DFT results

Calculations on the BiNiLa (1 1 0) surface in #216 (BiNiLa-terminated, with BiNiLa beneath) with r2SCAN meta-GGA yield a scalar surface stress ½ Tr f (positive if tensile) of 1.0 N/m.
Calculations on the (10-11) surface of HfZr3Ru4 in R-3m (ending in half a plane of Hf over Ru) with r2SCAN meta-GGA yield a scalar surface stress ½ Tr f (positive if tensile) of 1.9 N/m.
Calculations on the (010) surface of ZnCrN2 in Pna21 (ending in ZnCrN2 over ZnCrN2 and N) with r2SCAN meta-GGA yield a scalar surface stress ½ Tr f (positive if tensile) of -0.1 N/m.
With r2SCAN meta-GGA, we obtain for the (021) surface of Y3Pt2Si2 in Cmcm (ending in half a plane of Pt over Y) a scalar surface stress ½ Tr f (positive if tensile) of 1.3 N/m.
With r2SCAN meta-GGA, we obtain for the IrNbSi (1 0 0) surface in #62 (Nb-terminated, with Ir beneath) a scalar surface stress ½ Tr f (positive if tensile) of -0.7 N/m.
Calculations on the (100) surface of SrMgAu in Pnma (ending in Sr over Mg) with r2SCAN meta-GGA yield a scalar surface stress ½ Tr f (positive if tensile) of 1.1 N/m.
Calculations on a (1 1 0) slab of valentinite (diantimony trioxide) (Sb-terminated, with O beneath) with r2SCAN meta-GGA yield a scalar surface stress ½ Tr f (positive if tensile) of 0.0 N/m.
Calculations on the (0001) surface of Li2IrSi3 in P63/mmc (ending in half a plane of Si over Li) with r2SCAN meta-GGA yield a scalar surface stress ½ Tr f (positive if tensile) of 0.2 N/m.
With r2SCAN meta-GGA, we obtain for the diruthenium phosphide (0 0 1) surface in #62 (Ru-terminated, with P beneath) a scalar surface stress ½ Tr f (positive if tensile) of -0.4 N/m.
With r2SCAN meta-GGA, we obtain for the Ni$_{4}$Mo (1 1 0) surface in #87 (Ni-terminated, with Ni and Mo beneath) a scalar surface stress ½ Tr f (positive if tensile) of 1.3 N/m.
With r2SCAN meta-GGA, we obtain for the IrLa$_{2}$O$_{5}$ (1 2 1) surface in #87 (O-terminated, with O and LaIrO beneath) a scalar surface stress ½ Tr f (positive if tensile) of 0.6 N/m.
With r2SCAN meta-GGA, we obtain for the Mo$_{3}$U$_{2}$Si$_{4}$ (0 0 1) surface in #14 (terminated by half a layer of Mo, with 2 Si, U, Mo, U, 2 Si, 2 Mo and 2 Si beneath) a scalar surface stress ½ Tr f (positive if tensile) of 3.1 N/m.
Calculations on the ordered Ta$_{0.375}$Nb$_{0.625}$ (1 1 0) surface in #123 (Ta$_{3}$Nb$_{5}$-terminated, with Ta$_{3}$Nb$_{5}$ beneath) with r2SCAN meta-GGA yield a scalar surface stress ½ Tr f (positive if tensile) of 2.4 N/m.
With r2SCAN meta-GGA, we obtain for the Sn$_{2}$Ni$_{3}$ (1 0 0) surface in #62 (Sn-terminated, with NiSn beneath) a scalar surface stress ½ Tr f (positive if tensile) of 2.0 N/m.
Calculations on the (001) surface of CrNiP in Pnma (ending in Cr over P) with r2SCAN meta-GGA yield a scalar surface stress ½ Tr f (positive if tensile) of 1.3 N/m.
With r2SCAN meta-GGA, we obtain for the Ta$_{2}$SrBa$_{3}$O$_{9}$ (01$\bar{1}$1) surface in #164 (terminated by half a layer of BaO, with Ba beneath) a scalar surface stress ½ Tr f (positive if tensile) of 0.4 N/m.
With r2SCAN meta-GGA, we obtain for the V$_{3}$Se$_{4}$ (2 0 $\bar{1}$) surface in #12 (Se-terminated, with VSe beneath) a scalar surface stress ½ Tr f (positive if tensile) of 0.8 N/m.
With r2SCAN meta-GGA, we obtain for the GaCo$_{5}$Mn$_{4}$ (0 0 1) surface in #123 (terminated by half a layer of Ga, with Co beneath) a scalar surface stress ½ Tr f (positive if tensile) of 3.0 N/m.
Calculations on the NASICON-type SrMo$_{2}$P$_{3}$O$_{12}$ (10$\bar{1}$4) surface (O-terminated, with O and Mo beneath) with r2SCAN meta-GGA yield a scalar surface stress ½ Tr f (positive if tensile) of 0.1 N/m.
With r2SCAN meta-GGA, we obtain for the KNpS$_{2}$O$_{8}$ (0 1 0) surface in #2 (O-terminated, with O and K beneath) a scalar surface stress ½ Tr f (positive if tensile) of 1.1 N/m.
Calculations on the Al$_{5}$C$_{3}$N (10$\bar{1}$2) surface in #194 (terminated by half a layer of Al, with Al, half a layer of N, C, half a layer of Al and Al beneath) with r2SCAN meta-GGA yield a scalar surface stress ½ Tr f (positive if tensile) of -0.2 N/m.
With r2SCAN meta-GGA, we obtain for the RhNb (0 0 1) surface in #123 (terminated by half a layer of Rh, with Nb beneath) a scalar surface stress ½ Tr f (positive if tensile) of 1.8 N/m.
Calculations on the (01-12) surface of CoGa4 in R-3m (ending in 2 Ga over Co) with r2SCAN meta-GGA yield a scalar surface stress ½ Tr f (positive if tensile) of -0.1 N/m.
With r²SCAN+rVV10, we obtain for the TlSe-type In$_{0.5}$Ga$_{0.5}$Te (1 0 1) surface in #140 (Te-terminated, with InGa beneath) a scalar surface stress ½ Tr f (positive if tensile) of -0.2 N/m.
Calculations on the MoFeN$_{2}$ (0001) surface in #194 (terminated by half a layer of Fe, with N beneath) with r2SCAN meta-GGA yield a scalar surface stress ½ Tr f (positive if tensile) of 0.4 N/m.
Calculations on the (100) surface of As2Se3 in C2/m (ending in Se over As) with r²SCAN+rVV10 yield a scalar surface stress ½ Tr f (positive if tensile) of 0.1 N/m.
With r2SCAN meta-GGA, we obtain for the half-Heusler PtMgSb (1 0 0) surface (terminated by half a layer of Pt, with MgSb beneath) a scalar surface stress ½ Tr f (positive if tensile) of 0.2 N/m.
Calculations on the CrTlTe$_{2}$ (10$\bar{1}$0) surface in #164 (Te-terminated, with TlCr beneath) with r²SCAN+rVV10 yield a scalar surface stress ½ Tr f (positive if tensile) of 0.4 N/m.
Calculations on the (10-11) surface of NiAs-type NiTe in P63/mmc (ending in half a plane of Ni over Te) with r2SCAN meta-GGA yield a scalar surface stress ½ Tr f (positive if tensile) of 2.4 N/m.
Calculations on the MgCa$_{4}$S$_{5}$ (0 1 0) surface in #71 (MgCa4S5-terminated, with MgCa4S5 beneath) with r2SCAN meta-GGA yield a scalar surface stress ½ Tr f (positive if tensile) of 1.1 N/m.
With r²SCAN+rVV10, we obtain for the Sn$_{2}$RbBr$_{5}$ (1 0 1) surface in #140 (terminated by half a layer of Br, with Br and Sn beneath) a scalar surface stress ½ Tr f (positive if tensile) of 0.1 N/m.
With r2SCAN meta-GGA, we obtain for the Ba$_{6}$O$_{5}$F (1 3 1) surface in #12 (Ba$_{6}$O$_{5}$F-terminated, with Ba$_{6}$O$_{5}$F beneath) a scalar surface stress ½ Tr f (positive if tensile) of 1.5 N/m.